First-principles data

Q: What does r2SCAN give for Ni9CoV2 (P4/mmm, tetragonal)?
A: The V 3d PDOS per atom integrated over occupied states is 3.9, the vanadium 3d band centre (filled states only, Fermi level at zero) is -2.99 eV, the Co 3d PDOS per atom integrated over occupied states is 7.7, the cobalt 3d band centre (filled states only, Fermi level at zero) is -2.84 eV, the Ni 3d PDOS per atom integrated over occupied states is 8.8 and the nickel 3d band centre (filled states only, Fermi level at zero) is -2.39 eV.

Q: What does r2SCAN+rVV10 give for K3Sc3PaS8 (R-3m)?
A: The K 3p PDOS per atom integrated over occupied states is 6.0, the DOS-weighted average of E − E_VBM over occupied K 3p states is -15.03 eV, the Sc 3d PDOS per atom integrated over occupied states is 1.6, the Pa 6d PDOS per atom integrated over occupied states is 2.5, the Pa 5f PDOS per atom integrated over occupied states is 1.8 and the DOS-weighted average of E − E_VBM over occupied Pa 5f states is -1.46 eV.

Q: What does r2SCAN give for Na2NbS3 (P-1)?
A: The Nb 4d PDOS per atom integrated over occupied states is 3.8, the S 3p PDOS per atom integrated over occupied states is 4.8 and the DOS-weighted average of E − E_VBM over occupied S 3p states is -2.96 eV.

Q: What does r2SCAN give for Cu6GeTaS8 (P63mc)?
A: The Cu 3d PDOS per atom integrated over occupied states is 9.7, the copper 3d band centre (filled states only, Fermi level at zero) is -2.12 eV, the Ge 4s PDOS per atom integrated over occupied states is 1.3, the germanium 4s band centre (filled states only, Fermi level at zero) is -10.34 eV, the Ge 4p PDOS per atom integrated over occupied states is 2.1 and the Ta 5d PDOS per atom integrated over occupied states is 4.0.

Task: estimate the r2SCAN+rVV10 result for Ag5LaBa2Se6 (C2/m, monoclinic).
Answer: Ag 4d PDOS per atom integrated over occupied states 9.8, DOS-weighted average of E − E_VBM over occupied Ag 4d states -3.75 eV, Ba 5p PDOS per atom integrated over occupied states 6.0, DOS-weighted average of E − E_VBM over occupied Ba 5p states -12.99 eV, La 5d PDOS per atom integrated over occupied states 1.9 and La 4f PDOS per atom integrated over occupied states 0.2

Task: estimate the r2SCAN result for TiYAs (I4/mmm, tetragonal).
Answer: As 4p PDOS per atom integrated over occupied states 3.9 and arsenic 4p band centre (filled states only, Fermi level at zero) -3.58 eV

Q: What does r2SCAN give for TiHfCSb (P6_3mc, hexagonal)?
A: The Hf 5d PDOS per atom integrated over occupied states is 3.1, the Ti 3d PDOS per atom integrated over occupied states is 2.9, the titanium 3d band centre (filled states only, Fermi level at zero) is -2.48 eV, the C 2p PDOS per atom integrated over occupied states is 3.4, the carbon 2p band centre (filled states only, Fermi level at zero) is -3.65 eV and the Sb 5s PDOS per atom integrated over occupied states is 1.6.

Q: What does r2SCAN give for GaCu2Y3 (P4/mmm, tetragonal)?
A: The Ga 4p PDOS per atom integrated over occupied states is 2.3 and the gallium 4p band centre (filled states only, Fermi level at zero) is -2.00 eV.